First-principles data

When InGaZnO4 (space group R3m) with 6.25% Nb substitution on the Ga sublattice (7.7×10²⁰ cm⁻³) (ordered uncharged dopants of point symmetry m, crystal with separate gallium and zinc layers, r2SCAN-optimized lattice of the undoped material, spin-orbit effects ignored) is calculated with LAK on r2SCAN geometries (remark: not checked against measurements; another form is close in energy, and other methods may prefer it), the mean energy of the second-lowest majority-spin Nb d level in the conduction band (above the valence band edge) is 4.13 eV, the bottom of the second-lowest majority-spin Nb d level in the conduction band (above the valence band edge) is 3.79 eV, the top of the second-lowest majority-spin Nb d level in the conduction band (above the valence band edge) is 4.49 eV, the filling of the second-lowest majority-spin Nb d level in the conduction band is 0.0 % and the share on Nb of the second-lowest majority-spin Nb d level in the conduction band is 59 %.
When H interstitial close to the Si(001)/Si4O5N2 interface (0.9 Å deep in the Si from interface 1, bonds to 1 N at charge +1 vs. 1 Si at charge -1) is calculated with r²SCAN (remark: one site in one model; one charge is only metastable; a lower state of another sort isn't counted; its depth differs with its charge; the same calculation in HSE06 missed its lab check), the E(+1/0) − EV, with EV of Si is 1.31 eV.
When N on O's site in amorphous In2O3 (at an O site originally bonded to In at 2.12 Å, In at 2.13 Å, In at 2.26 Å, In at 2.36 Å) is calculated with HISS (remark: a learned potential made the glass; not checked against measurements, and a related check on crystals missed; one site in one model), the energy change on filling the oxygen vacancy from ½N2 (charge 0 before and -1 after, Fermi level at the conduction band edge, negative if favourable) is 0.25 eV and the energy change on filling the oxygen vacancy from ½N2 (charge +2 before and -1 after, Fermi level at the conduction band edge, negative if favourable) is 0.04 eV.
When interstitial O in a heterostructure of monoclinic HfO2(010) between TiN(001) electrodes carrying 7.5 extra O per square nanometre (embedded 2.4 Å in the electrode at interface 1, 9.4×10¹³ cm⁻²) is calculated with LAK (remark: one site in one model; the defect moves or rebonds away from this site), the Q_Bader(O) is -1.43 e.
When Cu_i in amorphous MgSiO3 (charge +2, Fermi level at the gap centre, ⟨lowest-energy site⟩ averaged over the simulation cells) is calculated with DD-PBE0 on r2SCAN geometries (remark: not checked against measurements; a learned potential made the glass; the glass settled further in some cells), the incorporation energy relative to an isolated Cu atom is -1.73 eV.
When Mg at the Σ5 (210)[001] symmetric tilt grain boundary in fcc Cu (substituted for Cu, areal solute concentration 7.0 atoms/nm²) is calculated with PBEsol + Landauer transport (remark: the same calculation in r2SCAN missed its lab check on pure metals' clean boundaries; may not be converged), the impurity-induced excess boundary resistance (resistance × area) is 0.088 fΩ m², the specific resistance is 0.227 fΩ m², the average electron reflection coefficient is 20.9 % and the ballistic Landauer conductance per unit area is 0.9188 ×10¹⁵ S/m².
We ran ωB97M-V//ωB97X-D3(BJ) on the gas-phase dissociation CoCp(OH2)⁻ (rearranged) → Co(OH2)⁻ (as loosely held pieces) + Cp (remark: not checked against measurements) and found that its energy change on dissociation at 0 K is 3.84 eV.
We ran PBEsol ΔSCF on r2SCAN geometries on the bismuth-silicon pair (Bi(Si)–Si(i)) in silicon-I (charge -1, atom: Bi with 7 Si at 2.52 to 3.24 Å, part of the defect) (remark: such values missed their lab check, which had only other elements; one k-point can split like atoms by about 0.3 eV; the frozen core may make Bi's shifts too large; less sure, as charge may have moved towards the hole) and found that its Bi 4f core-level binding energy shift relative to substitutional Bi on the Si site in charge state +1 is -1.56 eV.
We ran HSE06 + Boltzmann transport with a constant mean free path on TiAl3-type NbGa3 (crystal structure from r2SCAN) (remark: not checked against measurements) and found that its orbital MR (B ⊥ I, Bλ = 100 T nm, three-axis average) is 2.7 %, its orbital MR (B ⊥ I, Bλ = 1000 T nm, three-axis average) is 64 %, its ordinary (orbital) longitudinal magnetoresistance averaged over three axes at a field–mean-free-path product of 100 T nm is 0.60 % and its ordinary (orbital) longitudinal magnetoresistance averaged over three axes at a field–mean-free-path product of 1000 T nm is 5.0 %.
We ran r²SCAN on a ruthenium-for-nitrogen substitution (RuN) in Nb4N3 [No. 139] (most favorable crystallographically distinct site, rich conditions limited only by the pure elements or spontaneous vacancies, no other intermetallics or compounds included) (remark: not checked against measurements) and found that its Ru impurity formation energy in the Nb-rich limit, referenced to bulk Ru is 4.86 eV and its Ru impurity formation energy in the N-rich limit, referenced to bulk Ru is 7.03 eV.
We ran RPBE//rev-vdW-DF2 on CH2CH(ads) → CH2(ads) + CH(ads) on mixed-terminated (Al/Sc) Al3Sc(111) (remark: not checked against measurements) and found that its reaction energy relative to isolated adsorbed species, without coadsorbate interactions is -0.21 eV.
We ran BEEF-vdW on rev-vdW-DF2 geometries on an ordered monolayer of the carboxylic acid C9H18O2 (R-COOH → RCOO* + ½ H2, R = octyl) on pristine Ta(110) (4.35 molecules per square nanometre, with 1 in the computational cell) (remark: this kind of calculation missed its lab check; such changes were mostly too negative; a carboxylate has bent over, and binds through its carbon too) and found that its overlayer-induced change in work function ΔW is -1.52 eV.
When an ordered monolayer of the phosphonic acid C4H11O3P (R-PO(OH)2 → RPO3* + H2, R = butyl) on pristine Mo(110) (4.09 molecules per square nanometre, with 2 in the computational cell) is calculated with optB88-vdW on rev-vdW-DF2 geometries (remark: this kind of calculation missed its lab check; such changes were mostly too negative; noisy by about 0.05 eV), the overlayer-induced change in work function ΔW is -1.37 eV.
We ran transition-state theory on ωB97M-V//r2SCAN+rVV10 on the reaction O-H* + MoO2Cl2 → O-MoO2Cl* + HCl at a full inhibitor layer of (dimethylamino)trimethylsilane (bound by SiMe3(NMe2) + H* → SiC3H9* + C2H7N; 2.8 per nm²), less one molecule per cell, on a-SiO2 with a surface OH coverage of 4.1 per nm² (A = 1.45 nm², P = 10 Pa) (remark: not checked against measurements; one patch of a glass that a learned potential made; the slab has a lower form; with estimated vibrations) and found that its Arrhenius activation energy of the surface reaction starting from the adsorbed state at 400 °C is 0.87 eV, its log10 of the rate constant from the adsorbed state in s⁻¹ at 400 °C is 6.7, its log kb (base 10, backward reaction, s⁻¹) at 400 °C is 8.9, its Arrhenius-form activation energy for release of the gaseous product from the surface at 400 °C is 0.27 eV, its log10 of the rate coefficient for desorption of the gaseous product in s⁻¹ at 400 °C is 13.0 and its log10 of the fraction of impinging molecules that react at 400 °C is -6.8.
We ran HSE06 on r2SCAN geometries on 3.0×10²¹ cm⁻³ Sn-doped SiC (polytype 4H, P63mc, Si-site dopant fraction 6.25%) (neutral dopants periodically arranged on hexagonal sites (4 C neighbors, symmetry 3m), undoped lattice constants from r2SCAN, SOC omitted) (remark: not checked against measurements; another form is close in energy, and other methods may prefer it) and found that its shift of the lowest VBM sublevel (doped − undoped) is -0.455 eV, its spectral weight w of the lowest-lying state split from the VB edge is 19 %, its shift of the second-lowest VBM sublevel (doped − undoped) is 0.142 eV and its second-lowest-sublevel spectral weight of the split valence band edge Ev is 75 %.
When gaseous CF3SO3H⁺ (doublet, cation of: trifluoromethanesulfonic acid) is calculated with ωB97X-D3(BJ), the zero-point energy is 1.052 eV.
We ran rev-vdW-DF2//r2SCAN+rVV10 on the reaction Cu(acac)2 → Cu(acac)* + acac* (dissociative adsorption) on bare Ir(111) (1.02 nm² cell) (remark: not checked against measurements) and found that its reaction energy from separated reactants to product is -2.42 eV.
When an O atom (bonded to 3 In and 1 Ga at 1.99 to 2.24 Å) in amorphous In-Ga-Zn oxide (In:Ga:Zn = 10:1:1) (defect-free, quenched sample 3) is calculated with r²SCAN (remark: such values missed their lab check; a learned potential made the glass), the ¹⁷O quadrupolar coupling constant C_Q is 1.79 MHz and the quadrupole asymmetry parameter η is 0.81.
We ran ωB97M-V//PBE0-D3(BJ) in PySCF on the gas-phase reaction [GeI2]2 → 2 GeI2 (remark: not checked against measurements) and found that its dissociation enthalpy (T = 298 K) is 85.6 kJ/mol.
We ran transition-state theory on r2SCAN+rVV10 on tricarbonyl(2,3-dimethylbutadiene)ruthenium adsorbed on a full inhibitor layer of bis(dimethylamino)dimethylsilane (bound by SiMe2(NMe2)2 → SiC6H17N2* + ½ H2; 1.9 per nm²), less one molecule per cell, on bare Ru(0001) surface (A = 1.57 nm², P = 10 Pa) (remark: not checked against measurements; with estimated vibrations) and found that its log₁₀ of the equilibrium fractional surface coverage of the undissociated molecule at 250 °C, reactions excluded is 0.0.
We ran ωB97M(2)//PBE0-D3(BJ) on the gas-phase reaction PdCp(allyl) → Pd(allyl) + Cp (remark: not checked against measurements) and found that its bond dissociation enthalpy at 298 K is 349.5 kJ/mol.
We ran ωB97M-V//ωB97X-D3(BJ) on SiCl3⁻ formation from gaseous SiCl3(NH3) by electron-induced dipolar dissociation with loss of NH3⁺ (remark: not checked against measurements) and found that its thermochemical threshold Eth(0 K) is 7.43 eV.
We ran rev-vdW-DF2 on the conversion of AlH(N(CH3)2) adsorbed on W(110) into surface-bound Al(N(CH3)2) and one hydrogen adatom (remark: this method puts whole depositions too far uphill) and found that its reaction energy relative to isolated adsorbed species, without coadsorbate interactions is -0.18 eV.
When the aqueous equilibrium [In(C3H3O4)(H2O)5]²⁺ ⇌ [In(C3H2O4)(H2O)4]⁺ + H2O + H⁺ (ligand, in any protonation state: malonate) is calculated with ωB97M-V/SMD//B3LYP-D4 with 12 explicit outer waters (remark: this method missed its lab check; the method's mean absolute error on like measurements is 1.6 log units), the acidity constant pK_a at 25 °C is 0.9 and the standard free energy of reaction (ΔG°_r, 25 °C) is 5.1 kJ/mol.
We ran PBEsol on TiO2:Zr (rutile, 1 Zr_Ti in 8 f.u.) (P1 film, (101) orientation, epitaxially clamped to SnO2, axes of the rutile aristotype) (remark: not checked against measurements; for one orientation of the dopants) and found that its a is 4.779 Å, its unit cell parameter b is 4.769 Å, its c lattice parameter is 2.960 Å, its unit-cell volume per formula unit (V/Z) is 33.68 Å^3 and its max(abs(α − 90°), abs(β − 90°), abs(γ − 90°)) is 2.9 degrees.
When an O atom (neighbours Ga at 1.82 Å (which has 3 O), Ga at 1.85 Å (5 O), Ga at 2.06 Å (5 O); 3.77 Å from the defect) at interstitial H (charge 0; as a hydroxyl; nearest metals Ga at 2.4 Å, Ga at 2.6 Å, Ga at 2.6 Å, Ga at 3.2 Å and Ga at 3.2 Å) in amorphous Ga2O3 is calculated with HSE06 on r2SCAN geometries (remark: not checked against measurements; a learned potential made the glass; this form is never the stable one in HSE06), the isotropic hyperfine interaction constant of the ¹⁷O nucleus is -68.8 MHz, the ¹⁷O hyperfine principal value (smallest in magnitude) is -58.6 MHz, the intermediate-magnitude ¹⁷O A-tensor principal component is -59.0 MHz and the largest-magnitude principal value of the ¹⁷O hyperfine tensor is -88.9 MHz.
We ran r²SCAN on an O atom (of a hydroxyl; neighbours Zn at 2.10 Å (which has 5 O), In at 2.23 Å (5 O), Ga at 2.30 Å (4 O); H at 0.970 Å; 0.97 Å from the defect) at interstitial H (charge -1; as a hydroxyl; nearest metals Zn at 2.5 Å, Ga at 2.5 Å, In at 2.7 Å, Ga at 2.8 Å and Ga at 2.8 Å) in amorphous In-Ga-Zn oxide (In:Ga:Zn = 2:2:1) (remark: not checked against measurements; a learned potential made the glass; metals trap two of the electrons, and in HSE06 such forms are almost never as stable as charge +1; without the cell's charged background, about 0.2 eV higher per unit of positive charge; with the core hole its sign may differ) and found that its O 1s binding energy shift in the initial-state approximation, relative to the O mean in the pristine film is 0.71 eV and its initial-state oxygen 1s core-electron binding energy minus that of the same atom without the defect is -0.25 eV.
When a Zn atom (neighbours O at 1.86, 1.91 and 1.93 Å; nearest metal Ga at 3.03 Å; 2.18 Å from the defect) at an O vacancy (charge +1; the missing O was bonded to 1 In, 2 Ga and 1 Zn; nearest metals Ga at 1.7 Å, Zn at 2.2 Å, In at 2.6 Å, Ga at 2.8 Å and Ga at 3.1 Å) in amorphous indium gallium zinc oxide with an atomic ratio of In:Ga:Zn = 1:3:6 is calculated with r²SCAN (remark: not checked against measurements; a learned potential made the glass; the isotropic part lacks core polarization; this form is never the stable one in HSE06), the a_iso(⁶⁷Zn) is 23.4 MHz, the smallest-magnitude principal value of the ⁶⁷Zn hyperfine tensor is 20.0 MHz, the ⁶⁷Zn hyperfine principal value (intermediate in magnitude) is 21.4 MHz and the largest-magnitude ⁶⁷Zn A-tensor principal component is 28.8 MHz.
When SiCl4 adsorbed on the (131) surface of C54-phase TiSi2 with mixed Si/Ti termination (lattice parameters a < b < c) is calculated with r2SCAN+rVV10//rev-vdW-DF2 (remark: the same calculation in rev-vdW-DF2 missed its lab check on binding energies), the adsorption Gibbs free energy ΔG_ads(T, p) at T = 200 °C and p = 10 Pa, harmonic approximation is 0.36 eV, the adsorption Gibbs free energy ΔG_ads(T, p) at T = 300 °C and p = 10 Pa, harmonic approximation is 0.59 eV and the adsorption Gibbs free energy ΔG_ads(T, p) at T = 400 °C and p = 10 Pa, harmonic approximation is 0.82 eV.
We ran transition-state theory on rev-vdW-DF2//r2SCAN+rVV10 on the reaction O-H* + O-SiH2Cl* → (O)2SiH2* + HCl (later ligand exchange; following O-H* + SiH2Cl2 → O-SiH2Cl* + HCl; the grafted Si is bonded to one O of the surface) on OH-terminated amorphous InGaZnO4 (6.9 OH/nm²) (surface supercell of 1.16 nm²) (remark: r2SCAN+rVV10 missed its lab check on barriers; may be largely strain; one patch of a glass that a learned potential made) and found that its log10 of the rate constant in s⁻¹ at 100 °C is 1.7, its log10 of the rate constant in s⁻¹ at 200 °C is 3.6, its log10 of the rate constant in s⁻¹ at 300 °C is 4.9 and its log10 of the rate constant in s⁻¹ at 400 °C is 5.8.
When the gas-phase protolysis WO2Cl2 + HI → WO2ClI + HCl is calculated with transition-state theory with Eckart tunneling on PBE0-D3(BJ)//ωB97X-D3(BJ) (remark: the same calculation in ωB97M-V missed its lab check on rates), the log10 k at 100 °C (high-pressure limit, k in cm³ molecule⁻¹ s⁻¹) is -20.4, the log10 k at 200 °C (high-pressure limit, k in cm³ molecule⁻¹ s⁻¹) is -18.9, the log10 k at 300 °C (high-pressure limit, k in cm³ molecule⁻¹ s⁻¹) is -17.9 and the log10 k at 400 °C (high-pressure limit, k in cm³ molecule⁻¹ s⁻¹) is -17.2.
When free-standing wz-GaN(0001) (bulk space group P6_3mc, thickness of 2 cation layers) (adsorption of OH⁻ at the positive polar face and H⁺ at the opposite face, each at an areal density of 3 per 35 Å², 2×2 cell) is calculated with r2SCAN+rVV10 (remark: not checked against measurements; sensitive to the arrangement of H; the k-mesh can miss a band edge), the electron affinity E_vac − EC (bulk EC, surface with positive bound polarization charge) is 4.53 eV and the E_vac − E_CBM(bulk) at the negative polar face is 2.19 eV.